the reaction of NbCl5 with CH3CH2OH to form Nb(CH3CH2O)Cl4 and HCl in the gas phase was studied in transition-state theory with Eckart tunneling on ωB97M-V//ωB97X-D3(BJ) (remark: this method missed its lab check on rates; overstated, as the saddle lies below the reactants), where its log10(k∞/cm³ molecule⁻¹ s⁻¹) at 100 °C equals -13.7, its log10(k∞/cm³ molecule⁻¹ s⁻¹) at 200 °C equals -13.9, its log10(k∞/cm³ molecule⁻¹ s⁻¹) at 300 °C equals -13.9 and its log10(k∞/cm³ molecule⁻¹ s⁻¹) at 400 °C equals -14.0.

An Al atom (in CH3AlCl; bonded to C and Cl, and to 2 O of the surface) of the adsorbed product of the step O-H* + AlMe2Cl → O-AlMeCl* + CH4 on hexagonal La2O3(0001) hydroxylated to 10.0 OH groups/nm² (surface coverage 0.83 nm⁻²) was studied in r2SCAN+rVV10 (remark: one of several forms of this termination; the surface is metastable, as it has a lower form; the product may have lower forms), where its Al–C bond length equals 1.97 Å, its Al–Cl bond length equals 2.21 Å, its shortest adsorbate–surface Al–O distance equals 1.75 Å, its longest Al–O(surf) bond length equals 1.79 Å and its vertical distance above the highest heavy atom of the adsorbate-free surface equals 0.9 Å.

Within HSE, the Cu_{Y} defect in Y3Al5O12 garnet (remark: this method missed its lab check on levels) is found to have a PL FWHM (300 K, hole capture, initial charge -2) of 0.71 eV.

Within r²SCAN, a silicon dangling bond back-bonded to three silicon atoms near the interface of HfSiO4 with Si(001) (0.5 Å into the Si from interface 2, the lower (001) face of Si against HfSiO4, total charge 0, reaction: Si-H + HF → Si-F + H2) (remark: one path at one site in one model; only H's modes are counted; not checked against measurements) is found to have a ZPE correction to Ea,fwd with ordinary hydrogen (protium) of -0.124 eV, a change in forward barrier height due to zero-point energy, deuterated of -0.087 eV, a zero-point vibrational energy correction to the reverse activation barrier, ordinary hydrogen (¹H) of 0.010 eV, a zero-point energy correction to the reverse barrier for deuterium of 0.007 eV, a zero-point energy contribution to ΔE of reaction, with hydrogen of -0.134 eV and a ZPE(final state) − ZPE(initial state), D isotope of -0.095 eV.

Ir solute in N1 Ti2 (P42/mnm, tetragonal) (chemical potentials bounded by the elemental phases or spontaneous vacancy formation, competing compounds not considered) was studied in PBEsol on r2SCAN geometries (remark: the same calculation in r2SCAN missed its lab check), where its activation energy for Ti-vacancy-mediated diffusion at equilibrium under Ti-rich conditions, referenced to the most stable site equals 5.92 eV and its equilibrium Ea for Ti-vacancy-assisted diffusion from the ground-state site, N-rich equals 3.71 eV.

Within binary-encounter-Bethe (BEB) theory on Hartree-Fock orbitals with an ωB97M-V threshold, gaseous SeMe(tBu) (name: (tert-butyl)(methyl)selenium) (remark: not checked against measurements) is found to have a total electron-impact ionization cross section at 10 eV of 0.631 Å², a total electron-impact ionization cross section at 12 eV of 1.39 Å², a total electron-impact ionization cross section at 15 eV of 3.07 Å², a total electron-impact ionization cross section at 20 eV of 7.02 Å², a total electron-impact ionization cross section at 30 eV of 12.7 Å² and a total electron-impact ionization cross section at 50 eV of 17.2 Å².

Within G0W0@ωB97X-D3(BJ)//ωB97X-D3(BJ), gaseous IrO2Cl (name: chlorodioxoiridium) (remark: not checked against measurements) is found to have an electron binding energy of occupied level 7, numbered downward from the highest with degenerate levels taken together of 14.5 eV, an electron binding energy of occupied level 8, numbered downward from the highest with degenerate levels taken together of 15.3 eV, an electron binding energy of occupied level 9, numbered downward from the highest with degenerate levels taken together of 16.1 eV, an electron binding energy of occupied level 10, numbered downward from the highest with degenerate levels taken together of 16.9 eV, an electron binding energy of occupied level 11, numbered downward from the highest with degenerate levels taken together of 17.2 eV and an electron binding energy of occupied level 12, numbered downward from the highest with degenerate levels taken together of 25.7 eV.

Within PW6B95-D3(BJ)//ωB97X-D3(BJ), the bimolecular gas-phase insertion step SiHCl + WOCl4 → WO(SiHCl2)Cl3 (remark: the same calculation in ωB97M-V missed its lab check on transition metals' reaction enthalpies) is found to have a molar reaction enthalpy ΔrH at T = 298 K of -219.6 kJ mol⁻¹.

Within rev-vdW-DF2, the band of the umbrella of CH3 bonded to N (mixed with the antisymmetric deformation of CH3 bonded to N; 7 modes per cell) at the reacting site after the step Hf(NMe2)4 → Hf(NMe2)3* + NMe2* on ruthenium(0001) carrying a quarter monolayer of oxygen in hcp hollows, (2×2) (1.0 nm² per periodic cell) (remark: such values missed their lab check in r2SCAN+rVV10; the product may have lower forms) is found to have a harmonic freq. (intensity-weighted avg.) of 1391 1/cm.

HF2⁻-mediated Hf–O bond cleavage in Hf(OH)3–OY(OH)2(H2O) in water, a cluster model of doped or mixed HfO2 (3 additional explicit water molecules, 1 M etchant, pathway in which the metal first binds the incoming group) was studied in PBE0-D3(BJ)/SMD//B3LYP-D4 (remark: this method missed its lab check; the metal has fewer neighbors than in many solids, so may react far more easily than its film; the metal may hold too few waters; ωB97M-V's barriers on metals are below measured ones; forms with a further bridge, which can be much lower, were left out), where its Gibbs free energy barrier at 25 °C (largest rise from the reactants or any preceding minimum) equals 72.2 kJ mol⁻¹ and its log10(k_Eyring/s⁻¹) per bond at 25 °C with 1 mol/L etchant equals 0.1.

Within r2SCAN+rVV10, h-BN-like ZnO with 4.17% Y and 2.08% compensating vacancies on the cation sublattice, constrained to be planar (fully relaxed, single Zn45Y2O48 SQS) is found to have a Bader charge of Zn (average) of 1.31 e, a Bader charge of Y (average) of 2.18 e and a Bader charge of O (average) of -1.32 e.

Within optB86b-vdW on r2SCAN geometries, vacancy-mediated potassium diffusion in N1 Ta2 (P-31m, trigonal) (replacing tantalum, with a tantalum-site vacancy as its partner) (remark: the same calculation in r2SCAN missed its lab check) is found to have a diffusion activation energy at constant vacancy concentration of 3.47 eV.

The band of the O-H stretch of hydrogen-bonded OH bonded to Si (one mode per cell) at the reacting site before the step O-HfCl3* + MeOH → O-HfCl2(OMe)* + HCl (earlier: HfCl4 binds at O-H and loses Cl as HCl) on (101) surface of α-cristobalite SiO2 with 4.9 Q³ silanols/nm² (1.6 nm² per periodic cell) was studied in GGA-PBEsol (remark: such values missed their lab check in r2SCAN+rVV10), where its harmonic frequency equals 3441 1/cm.

A Zn atom (bonded to 4 O; 2.81 Å from the defect) at interstitial H (charge -1; as a hydroxyl; nearest metals Zn at 2.5 Å, Zn at 2.8 Å, In at 2.8 Å, In at 2.8 Å and Zn at 2.8 Å) in amorphous indium gallium zinc oxide with an atomic ratio of In:Ga:Zn = 5:1:3 was studied in r²SCAN (remark: not checked against measurements; a learned potential made the glass; it may ionize in a larger cell; metals trap two of the electrons, and in HSE06 such forms are almost never as stable as charge +1; includes a lasting rearrangement of the glass; without the cell's charged background, about 0.2 eV higher per unit of positive charge; with the core hole its sign may differ), where its initial-state chemical shift of the Zn 1s binding energy from its mean in the defect-free film equals -0.02 eV and its initial-state Zn 1s core-level binding energy shift relative to the same atom in the defect-free structure equals 0.00 eV.

An I atom (bonded to Si, and to Zr of the surface) of intact adsorbed SiH2I2 on bare m-ZrO2(-111) surface (surface coverage 0.75 nm⁻²) was studied in PBEsol ΔSCF on r2SCAN+rVV10 geometries (remark: its lab check passed, but had no case like this; partly dissociated, with a bond stretched by over 18%; at best metastable, as a reacted form is lower), where its I 3d5/2 binding energy (referenced to the vacuum level of the adsorbate-free surface, calibrated to one measured line) equals 625.04 eV.

Within r²SCAN, a Ga atom (bonded to 4 O at 1.80 to 1.91 Å) in amorphous oxide of In and Ga in the atomic ratio 1:5 (pristine structure from quench run 4) (remark: such values missed their lab check; a learned potential made the glass) is found to have a ⁷¹Ga quadrupole coupling constant (C_Q) of -16.9 MHz and a ηQ of 0.74.

Within GGA-PBEsol, the band of the rock of SiH3 bonded to Si (2 modes per cell) at the reacting site after the step Si2H6(g) → SiH3* + SiH3* (at the two atoms of one dimer (bare Si and bare C)) on (001) face of silicon (2×1 structure, rest of the surface covered with H) (2.4 nm² per periodic cell) (remark: not checked against measurements; the product may have lower forms) is found to have an IIR per cell (E ⊥ surface) of 0.0 km/mol.

Within r2SCAN+rVV10, a 3-atom Ag cluster on Mo(110), with half a layer of O in threefold hollows (2×1) (lowest form found, unreacted with the surface) (remark: this method missed its lab check) is found to have a cluster binding energy per atom vs. separated adatoms on the surface (positive = bound) of 0.19 eV, an energy per atom relative to the bulk metal of 0.59 eV and an average binding energy per atom of the supported cluster, free-atom reference (positive = bound) of 2.58 eV.

Within HSE06 ΔSCF on r2SCAN+rVV10 geometries, a surface O atom (bonded to H and Hf, and to Cu of the adsorbate; 0.1 Å above the adsorbate-free surface's top heavy atom) beside the adsorbed product of the step O-H* + Cu(hfac)(vtms) → O-Cu(vtms)* + Hhfac (vtms = vinyltrimethylsilane) on monoclinic HfO2(-111) hydroxylated to 2.3 bridged and 2.3 terminal OH groups/nm² (surface coverage 0.76 nm⁻²) (remark: its lab check passed, but had no case like this; the product may have lower forms) is found to have an O 1s binding energy (referenced to the vacuum level of the adsorbate-free surface, calibrated to one measured line) of 536.51 eV and an O 1s relative binding energy (substrate line set to zero) of 1.32 eV.

the aqueous oxidation of the Ge-Si bond of GeH3-SiH3 (a cluster model of SiGe) by ClO⁻ (3 further explicit waters, etchant at 1 mol/L, an alternative to the lowest path found, multistep oxidation) was studied in ωB97M-V/C-PCM//B3LYP-D4 (remark: this method missed its lab check; the vibrations don't confirm a saddle; only the oxidant's O transfer was searched, and its Cl transfer may be much faster; ωB97M-V's barriers for Ge and SiGe are far above those from measured etch rates), where its Gibbs free energy barrier at 25 °C (largest rise from the reactants or any preceding minimum) equals 57.5 kJ mol⁻¹.

Within HSE06 ΔSCF, a Si atom (bonded to 1 O at 1.61 Å and 2 N at 1.65 to 1.70 Å; 2.6 Å from the defect's centre; 0.6 Å into the amorphous Si2N2O from the interface) at an O vacancy (charge +2; 2.8 Å into the amorphous Si2N2O from the interface) in a stack of Si2N2O film on the Si(001) substrate (remark: atoms' shifts narrowly missed their lab check; one small model of the interface; the frozen core made Si's shifts 12% too large in test molecules; includes this model's interface dipole) is found to have a ΔBE(Si 2p) vs. the interior mean of defect-free Si of 3.01 eV.

Within PBEsol ΔSCF on r2SCAN+rVV10 geometries, an O atom (bonded to 2 O) of intact adsorbed O3 on bare (100)-oriented germanium surface with asymmetric dimers in a primitive (2×2) pattern (surface coverage 0.78 nm⁻²) (remark: not checked against measurements; at best metastable, as a reacted form is lower; less sure, as electrons probably drifted into a level that the hole pulls down) is found to have a core-level shift of O 1s with respect to the O bonded to 2 O in gaseous O3 of -9.29 eV.

Within PBEsol ΔSCF on HSE06 geometries, an added F atom (bonded to 1 Hf at 2.11 Å and 1 Zn at 2.17 Å with an angle of 129°; 0.5 Å into the amorphous InGaZn4O7 from the interface) at an O vacancy with added 2 F (charge 0; 1.3 Å into the amorphous InGaZn4O7 from the interface) in a stack of amorphous HfO2/amorphous InGaZn4O7 heterostructure (remark: atoms' shifts narrowly missed their lab check; one small model of the interface) is found to have a F 1s BE vs. amorphous InGaZn4O7 VBM (calibrated to one measured line) of 683.47 eV.

Within HSE06 on r2SCAN geometries, an H atom (neighbours Ga at 1.68 Å (which has 3 O), Ga at 1.98 Å (3 O); nearest O at 2.64 and 2.79 Å) at an O vacancy holding one H (charge 0; as H on metal; the missing O was bonded to 1 In and 2 Ga; nearest metals Ga at 1.8 Å, Ga at 2.2 Å, In at 2.4 Å, In at 3.2 Å and In at 3.7 Å) in melt-quenched amorphous InGaZnO4 (quench rate 3 K/ps) (remark: a learned potential made the glass; it may ionize in a larger cell; this form is never the stable one in HSE06) is found to have a s-orbital spin population in the atom's PAW sphere of 0.002 electrons.

gas-phase DEA to Y(iPr)Cl2 giving YCl2 + iPr⁻ was studied in ωB97M-V//ωB97X-D3(BJ) (remark: not checked against measurements), where its minimum energy thermochemically required for the reaction at 0 K equals 2.95 eV.

Within harmonic transition-state theory on RPBE//rev-vdW-DF2, the reaction SiCl4* → SiCl3* + Cl* on Si-terminated MnP-type RhSi(011) (axes b < a < c) precovered with 3.8 PF3 per nm² (slab cell with a surface area of 1.58 nm²) (remark: may be too fast, as any rise to the separated fragments isn't counted; the reactant is unbound in this method, so this means little) is found to have a log10(kf/s⁻¹) at 200 °C of -12.4, a log10(kf/s⁻¹) at 300 °C of -8.2 and a log10(kf/s⁻¹) at 400 °C of -5.2.

Within PBEsol on HSE06 geometries, the (Mg_{Ga}–Si_{Ga}) defect complex in monoclinic Ga2O3 (charge +1, spin 1/2, on the Ga site with 4 O at a mean 1.84 Å and the Ga site with 6 O at a mean 2.00 Å, about C1 symmetry, nucleus: Ga with 4 O at 1.83 to 1.87 Å, 4.36 Å from the atom with the most spin) is found to have a spin density integrated over the atom's Voronoi cell of 0.001 electrons.

Within HSE06//r2SCAN+rVV10, the removal of one surface atom as H2O(g) on initially bare α-MoO3(010), after adsorbing 7.0 HF per nm² (1.29 nm² cell) (remark: not checked against measurements; a rebuilt layer, which a real surface needn't reach; an upper bound; the slab may be too thin) is found to have a lowest-energy removal cost among the sites examined, any ligands taken off the surface of 0.80 eV.

Within G0W0@ωB97X-D3(BJ)//ωB97X-D3(BJ), gaseous SiF3(NEtMe) (name: (ethylmethylamino)trifluorosilane) is found to have an electron binding energy of occupied level 7, numbered downward from the highest with degenerate levels taken together of 15.3 eV, an electron binding energy of occupied level 8, numbered downward from the highest with degenerate levels taken together of 15.6 eV, an electron binding energy of occupied level 9, numbered downward from the highest with degenerate levels taken together of 15.9 eV, an electron binding energy of occupied level 10, numbered downward from the highest with degenerate levels taken together of 16.5 eV, an electron binding energy of occupied level 11, numbered downward from the highest with degenerate levels taken together of 16.6 eV and an electron binding energy of occupied level 12, numbered downward from the highest with degenerate levels taken together of 17.8 eV.

An H atom (of a hydroxyl; nearest O at 0.971 and 2.00 Å; its O has Zn at 2.01 Å (which has 5 O), In at 2.16 Å (6 O)) at interstitial H (charge -1; as a hydroxyl; nearest metals Zn at 2.2 Å, In at 2.5 Å, Zn at 2.5 Å, Zn at 2.6 Å and Zn at 2.7 Å) in amorphous In-Zn oxide (In:Zn = 1:2) was studied in HSE06 on r2SCAN geometries (remark: such values missed their lab check, which had only other elements; a learned potential made the glass; it may ionize in a larger cell; metals trap two of the electrons, and in HSE06 such forms are almost never as stable as charge +1; includes a lasting rearrangement of the glass), where its ²H C_Q equals 0.274 MHz and its ηQ equals 0.05.

Within r²SCAN, cubic zinc-blende AlN with 4.17% of the cations substituted by In and 4.17% by Gd (fully relaxed, single Al44In2Gd2N48 SQS) (remark: not checked against measurements) is found to have an a of 4.435 Å.

the reaction CH2CHCHC* → CHCHCHC* + H* on Rh(100) was studied in optB88-vdW//rev-vdW-DF2 (remark: not checked against measurements), where its ΔE of reaction with adsorbates at infinite separation equals -0.12 eV.